isolated Cd⁰–Xe⁰ atom pair, lowest state found, E(AB) − E(A) − E(B) by scalar-relativistic Hartree-Fock (remark: not checked against measurements) -> interaction energy at a separation of 2.4 Å 3.018 eV, interaction energy at a separation of 2.6 Å 1.880 eV, interaction energy at a separation of 2.8 Å 1.198 eV, interaction energy at a separation of 3 Å 0.773 eV, interaction energy at a separation of 3.25 Å 0.450 eV, interaction energy at a separation of 3.5 Å 0.261 eV
non-crystalline HfO2 with 6.7 surface OH groups per square nanometer, reaction HfCl4 → HfCl3* + Cl* at a full inhibitor layer of butylamine (bound by BuNH2 + OH* → C4H10N* + H2O; 4.2 per nm²), less one molecule per cell,, in-plane cell area 1.19 nm², pressure of the gas 10 Pa by transition-state theory on rev-vdW-DF2//r²SCAN+rVV10 (remark: not checked against measurements; an unconfirmed saddle; one patch of a glass that a learned potential made; with estimated vibrations) -> log10(k/s⁻¹) from the adsorbed state at 250 °C 8.7
gaseous GaCl2(OPh), name: dichloro(phenoxo)gallium by ωB97X-D3(BJ) -> ZPE correction 2.678 eV
the gas-phase dissociative ionization e⁻ + ZnI2 → ZnI⁺ + I + 2 e⁻ by PBE0-D3(BJ)//ωB97X-D3(BJ) (remark: not checked against measurements) -> reaction threshold energy from thermochemistry at 0 K 11.52 eV